Computed values

| formula | symmetry | system | theory | remark | energy of formation [eV] |
|---|---|---|---|---|---|
| V2SiN2S2 | P-6m2 | neutral S vacancy, 28-atom cell, from the pure elements | PET-OMat-S (machine-learned potential) | - | 2.1 |
| In6NPAs4 | Pm | neutral Cu interstitial, 24-atom cell, from the pure elements | DFT-HSE06 | doubtful: it includes the strain energy of another functional's geometry | 0.9 |
| Rh$_4$LaSr$_2$Sb$_3$ | P$\bar{4}$m2 | neutral Sb monovacancy (VSb) (4-fold site), 30-atom cell, μ$_i$ = μ$_i$(pure element) | DFT-HSE06 | doubtful: it includes the strain energy of another functional's geometry | 3.2 |
| V$_2$Nb$_4$CN$_5$ | P3m1 | neutral C monovacancy (v$_\text{C}$), 48-atom cell, μ$_i$ = μ$_i$(pure element) | AM05 | doubtful: it includes the strain energy of another functional's geometry | 1.5 |